r²SCAN+D3(BJ) predicts that P_{Se} (site 1 of 4) in 4H-NbSe₂ (1 out of 24) has a near-Fermi-level density of states (DOS, window half-width ≈ 0.4 eV) of 0.710 states/eV per atom.
r2SCAN gives the (100) surface of La₆AgGa in I4/mmm (5.3-Å-thick slab) a workfunction of 2.91 eV.
SevenNet-0 (machine-learned potential) gives Ba₃CaAu₂O₄Cl₂ in Pm a modulus of rigidity (Hill average) of 16.05 GPa, a VRH Young's modulus of 43.71 GPa, a maximum phonon frequency at Γ (simulation cell) of 567.4 cm-1, a ΔE_mix vs. R3̄m Ba₂AuO₂Cl and R3̄m Ca₂AuO₂Cl of 28.53 meV per atom, a Poisson's ratio from the Hill-averaged bulk and shear moduli of 0.362 and an isotropic aggregate V_P of 3.701 km s⁻¹.
r²SCAN+D3(BJ) predicts that neutral Hᵢ in Zr₂VS₄Te₂ in Cm (27 atoms per supercell) has a max. displacement of host atoms of 0.260 Å.
r2SCAN gives a neutral In vacancy in Sc4Ru3In in P4/mmm (32-atom cell) an average outward relaxation of the first-neighbor shell around the defect of -0.054 Å and a max. displacement of host atoms of 0.131 Å.
r2SCAN gives Rb₂NaMnH₆ in P3̄m1 (remark: doubtful) a harmonic mean of the directional hole effective masses of 7.512 mₑ.
r²SCAN+SOC predicts that the (100) surface of SrYGa₄ in I4̄m2 (6.3-Å-thick slab) (remark: doubtful: it includes the strain energy of another functional's geometry) has a surface energy γ of 1.10 J/m^2.
optB86b-vdW predicts that the (101) surface of BaPt₄Al₄ in I4/m (8.2-Å-thick slab) has a workfunction of 4.10 eV.
LDA gives the (010) surface of Pd4Ni2Ge2Si in Amm2 (16.3 Å film) a near-Fermi-level density of states (DOS, window half-width ≈ 0.2 eV) of 0.333 states/eV per atom.
PET-OMat-S (machine-learned potential) gives the (010) surface of Zr₅NbC₆ in C2/m (4.9-Å-thick slab) a surface energy γ of 3.05 J/m^2.
PBEsol predicts that the (100) surface of Ni₅Ga₂Si in I4/mmm (3.6-Å-thick slab) has a surface energy γ of 1.86 J/m^2.
r2SCAN predicts that TiW₇ in P4̄m2 has a lattice parameter along the a axis of 5.064 Å and a c-axis lattice parameter of 5.022 Å.
PET-MAD-S 1.6 (machine-learned potential) predicts that Zn_{In} (6-fold site) in In₂HfSe₃ in P2₁/m (1 out of 8) (remark: doubtful: it includes the strain energy of another functional's geometry) has a substitution energy of 1.09 eV.
r²SCAN+SOC predicts that Ga_{Cu} in Pd₆AuCu₂Sn₃ in Pmmm (Ga doping level: 25%) has a near-Fermi-level density of states (DOS, window half-width ≈ 0.4 eV) of 0.404 states/eV per atom.
r2SCAN gives Au_{Pd} (site 2 of 3) in Sr₂Pd₄CuGe₃ in C222 (1 out of 12) a lattice parameter along the a axis of 6.178 Å, a unit-cell parameter b of 6.197 Å, a c-axis lattice parameter of 10.21 Å, a mean dopant–neighbour distance over the 4 closest atoms of 2.601 Å and a ΔV/V (per-atom volumes) of 0.579 %.
r2SCAN gives As_{O} (2-fold site) in palmierite-type Ba₃Nb₂O₈ in R3̄m (1 out of 16) a lattice parameter along the a axis of 6.067 Å, a c-axis lattice parameter of 22.29 Å, a mean shortest interatomic distance from the doping site of 2.443 Å and a ΔV/V (per-atom volumes) of 4.546 %.
BEEF-vdW gives B_{C} (site 4 of 6) in Sn₂Si₅C₆Ge in R3m (1 out of 18) (remark: doubtful: it includes the strain energy of another functional's geometry) a substitution energy of -0.59 eV.
LDA gives Bi_{Sn} in Ruddlesden–Popper Ba₃Sn₂O₇ (1 out of 4) (remark: doubtful) a M_tot per cell of 0.341 Bohr magnetons and a largest single-site spin moment (m_max) of 0.067 Bohr magnetons.
r²SCAN+rVV10 predicts that neutral v_{Se} in Rb₂CoSe₂ in Ibam (pure-element reservoirs, 30-atom supercell) (remark: not the ground state; doubtful: it includes the strain energy of another functional's geometry) has a defect formation energy of 3.16 eV.
PBEsol+D3 predicts that a neutral Au vacancy (site 4 of 6) in BaAu12 in C2/m (26-atom cell) has a near-Fermi-level density of states (DOS, window half-width ≈ 0.4 eV) of 0.235 states/eV per atom.
r²SCAN+D3(BJ) predicts that neutral v_{N} (next to 2 In, 2 Sc and 2 Y) in YSc₄In₃N₈ in C2/m (32 atoms per supercell) has a calculated largest energy gap near the Fermi level of 0.226 eV and a calculated highest occupied to lowest unoccupied eigenvalue gap of 0.000 eV.
MACE-MPA-0+D3(BJ) (machine-learned potential) gives a 2D sheet of delta-GaSe in P6₃mc (N = 2 layers) a cleaving energy of 0.34 J/m^2.
r2SCAN gives the (100) surface of Ru₂CuAl₃ in P4/nmm (4.2-Å-thick slab) a mean distance to the closest neighbouring atom of 2.489 Å, a slab thickness d between the centres of the outermost atoms of 2.622 Å and a minimum interatomic distance of 2.442 Å.
HSE06 predicts that BaHo2PdO5 in P4/mbm has a net spin moment of 0.89 μ_B/atom.